DFT results

With DFT-PBEsol, we obtain for the neutral V_Tl defect (5-fold site) in Tl2Se2O5 (P1) (27-atom cell, from the pure elements) (remark: doubtful) a formation energy of 2.01 eV.
Calculations on the (110) surface of BaZn2 (Imma) (8.4 Å film) with AM05 (remark: doubtful: it includes the strain energy of another functional's geometry) yield a surface energy of 1.04 J/m².
Calculations on CrMoAs2 (Pmc21) with DFT (LDA) yield a density of states within about 0.2 eV of the Fermi level of 0.847 states/eV per atom.
With PET-MAD-S 1.6 (machine-learned potential), we obtain for Y2PdAuAl4 (Amm2) a volume of 19.1 Å³ per atom.
Calculations on the Cl_S defect (next to 1 Hf and 2 Ta) in HfTa2Pt2S10 (P-1) (1 in 20) with DFT (r2SCAN) (remark: doubtful: it includes the strain energy of another functional's geometry) yield a substitution energy of -0.25 eV.
Calculations on the (110) surface of NaAlSe2 (I-42d) (11.7 Å film) with hybrid DFT (HSE06) yield an electron affinity of 2.61 eV.
With hybrid DFT (HSE06), we obtain for the Au_Si defect in wurtzite silicon carbide (6.25% Au) a computed widest gap near the Fermi level of 1.513 eV, a computed gap between filled and empty levels of 0.827 eV, a net spin moment of the cell of 3 μB and a largest spin moment on one atom of 0.587 μB. In the lab, undoped SiC (2H, P63mc) shows a band gap of 3.3 eV (298 K, indirect, approximate).
With SCAN, we obtain for a neutral O vacancy (next to 1 Hf and 2 Sn) in HfSnO4 (I-4m2) (30-atom cell, from the pure elements) (remark: doubtful: it includes the strain energy of another functional's geometry) a formation energy of 4.91 eV.